DFT results

SrZrO2 in R3m was studied in MACE-MPA-0 (machine-learned potential), where its shear modulus (Hill average) equals 31.58 GPa, its Young's modulus (Hill average) equals 85.48 GPa, its elastic constant C11 equals 155.5 GPa, its elastic constant C12 equals 97.95 GPa, its elastic constant C13 equals 44.74 GPa and its elastic constant C33 equals 188.7 GPa. ordered Sn0.5Ge0.5 in P63mc was studied in GFN1-xTB (tight binding), where its shear modulus (Hill average) equals 24.03 GPa, its Young's modulus (Hill average) equals 64.18 GPa, its elastic constant C11 equals 98.39 GPa, its elastic constant C12 equals 48.70 GPa, its elastic constant C13 equals 44.62 GPa and its elastic constant C33 equals 112.4 GPa. CoCu in C2/m was studied in PET-OMat-S (machine-learned potential), where its shear modulus (Hill average) equals 56.13 GPa and its Young's modulus (Hill average) equals 151.6 GPa. Ta2Nb2C3N in Cmm2 was studied in PET-OMAD-S (machine-learned potential), where its shear modulus (Hill average) equals 137.9 GPa, its Young's modulus (Hill average) equals 354.6 GPa, its highest zone-centre vibration of the computed cell equals 577.8 cm⁻¹ and its energy of mixing from TaNbN2 and TaNbC2 in the Pmm2 structure equals -23.90 meV/atom. Within RPBE, ordered Zn0.75Hg0.25Te in P-43m is found to have a shear modulus (Hill average) of 16.46 GPa, a Young's modulus (Hill average) of 43.14 GPa, an energy of mixing from HgTe and ZnTe in the F-43m structure of 7.687 meV/atom, a Poisson's ratio (Hill average) of 0.310, a longitudinal speed of sound in a polycrystal of 3.253 km/s and a transverse speed of sound in a polycrystal of 1.706 km/s. Within PET-OMAD-S (machine-learned potential), Sn2SiGe3 in Imm2 is found to have a shear modulus (Hill average) of 28.73 GPa, a Young's modulus (Hill average) of 73.67 GPa, a Poisson's ratio (Hill average) of 0.282, a Vickers hardness (empirical estimate) of 4.338 GPa, a longitudinal speed of sound in a polycrystal of 4.290 km/s and a transverse speed of sound in a polycrystal of 2.364 km/s. Within PET-OMAD-S (machine-learned potential), Al2AsSb in P3m1 is found to have a shear modulus (Hill average) of 29.38 GPa, a Young's modulus (Hill average) of 75.21 GPa, an elastic constant C11 of 96.88 GPa, an elastic constant C12 of 39.69 GPa, an elastic constant C13 of 31.26 GPa and an elastic constant C33 of 115.0 GPa. 1T-HfS2 in P-3m1 was studied in PET-OMat-S+D3(BJ) (machine-learned potential), where its shear modulus (Hill average) equals 29.25 GPa, its Young's modulus (Hill average) equals 71.31 GPa, its elastic constant C11 equals 138.9 GPa, its elastic constant C12 equals 29.75 GPa, its elastic constant C13 equals 10.30 GPa and its elastic constant C33 equals 51.62 GPa. Ta2WMo2 in Fmmm was studied in PET-OMAD-S (machine-learned potential), where its shear modulus (Hill average) equals 72.44 GPa, its Young's modulus (Hill average) equals 196.6 GPa, its Poisson's ratio (Hill average) equals 0.357, its longitudinal speed of sound in a polycrystal equals 4.648 km/s, its transverse speed of sound in a polycrystal equals 2.194 km/s and its elastic Debye temperature equals 290.0 K. Within r2SCAN meta-GGA, ordered Sn0.5Si0.5HfO4 in Pmmm is found to have a shear modulus (Hill average) of 108.8 GPa, a Young's modulus (Hill average) of 283.7 GPa, a Poisson's ratio (Hill average) of 0.303, a longitudinal speed of sound in a polycrystal of 7.049 km/s, a transverse speed of sound in a polycrystal of 3.746 km/s and an elastic Debye temperature of 555.8 K. Within PET-OMAD-S (machine-learned potential), IrPtSi2 in Pmc21 is found to have a shear modulus (Hill average) of 83.71 GPa and a Young's modulus (Hill average) of 220.7 GPa. Co3NiHfZrSi4 in P2 was studied in MACE-MPA-0 (machine-learned potential), where its shear modulus (Hill average) equals 95.34 GPa, its Young's modulus (Hill average) equals 243.4 GPa, its highest zone-centre vibration of the computed cell equals 469.0 cm⁻¹, its energy of mixing from Co4HfZrSi4 and Ni4HfZrSi4 in the Cmmm structure equals 4.697 meV/atom, its Poisson's ratio (Hill average) equals 0.276 and its longitudinal speed of sound in a polycrystal equals 6.389 km/s. Hf2ZrVTiN5 in Imm2 was studied in PET-OMat-S (machine-learned potential), where its shear modulus (Hill average) equals 98.10 GPa, its Young's modulus (Hill average) equals 259.2 GPa, its highest zone-centre vibration of the computed cell equals 559.2 cm⁻¹, its energy of mixing from Hf2Zr2TiN5 and Hf2V2TiN5 in the Immm structure equals 6.192 meV/atom, its Poisson's ratio (Hill average) equals 0.321 and its longitudinal speed of sound in a polycrystal equals 6.297 km/s. Within MACE-MPA-0 (machine-learned potential), TiMoN in I41md is found to have a shear modulus (Hill average) of 92.92 GPa, a Young's modulus (Hill average) of 246.3 GPa, an elastic constant C11 of 483.5 GPa, an elastic constant C12 of 163.9 GPa, an elastic constant C13 of 189.6 GPa and an elastic constant C33 of 223.6 GPa. Within r2SCAN+D3(BJ), AlIn2Ga3N6 in C2/m (remark: doubtful: the cell is unstable against strain in DFT) is found to have a shear modulus (Hill average) of 98.59 GPa, a Young's modulus (Hill average) of 258.2 GPa, a Poisson's ratio (Hill average) of 0.309, a longitudinal speed of sound in a polycrystal of 6.926 km/s, a transverse speed of sound in a polycrystal of 3.640 km/s and an elastic Debye temperature of 558.3 K. Within SevenNet-l3i5 (machine-learned potential), ordered Hf0.8Ti0.2C in R-3m is found to have a shear modulus (Hill average) of 174.6 GPa, a Young's modulus (Hill average) of 422.4 GPa, an elastic constant C11 of 475.3 GPa, an elastic constant C12 of 126.3 GPa, an elastic constant C13 of 135.2 GPa and an elastic constant C33 of 437.4 GPa.